DFT results

| Compound | Case | Functional | Remark | Shortest distance from the molecule's C to an inhibitor's H [Å] | Height of the precursor's Ni above the undisturbed layer's top heavy atom [Å] | Net Bader charge of the adsorbed molecule [e] |
|---|---|---|---|---|---|---|
| bare TiN(100) surface | bis(cyclopentadienyl)nickel adsorbed on a full inhibitor layer of aniline (bound by aniline → C6H6N* + ½ H2; 4.5 per nm²), 1.78 nm² cell | r2SCAN+rVV10 | its electronic state is in doubt | 2.65 | 3.5 | 0.01 |